First-principles data

Crystal  Space group  experiment  Functional  Compression modulus [GPa]
Sc4NiAu3  P4/mmm  -  r2SCAN  116
La2CuO4  Cmce  bulk modulus = 150 GPa (orthorhombic, powder, energy-dispersive synchrotron X-ray diffraction)  r²SCAN+U  134
eta-W3Fe3C  -  -  r2SCAN  254
KNb4O5F  P4/mmm  -  r2SCAN  161
Ag2CdSnTe3S  Cm  -  r²SCAN+rVV10  46
ScNi2Si3  I4/mmm  -  r2SCAN  150
Dy3P2Se  P-3m1  -  r2SCAN  90
InSn4Te5  R-3m  -  r2SCAN  43